formula, symmetry, functional, remark, formation energy [eV per atom]
SrZnCdF6, "P312, trigonal", HSE06 hybrid DFT, -, -2.9
Li2BaSrAs2, "P-3m1, trigonal", GGA-PBEsol, -, -1.0
In2PbI6, "R3, rhombohedral", HSE06 hybrid DFT, doubtful: it includes the strain energy of another functional's geometry, -0.7
RbCdAsF6, "P312, trigonal", GGA-PBEsol, -, -2.3
PbGe7, "I-42m, tetragonal", WC, -, 0.1
La2CdCuSi2, P-6m2, vdW-DF-cx, -, -0.5
FeTaTeSe2, "Pm, monoclinic", rVV10, not the ground state, -0.4
Pt2Ag3Au3, "Fmmm, orthorhombic", SG4, -, 0.0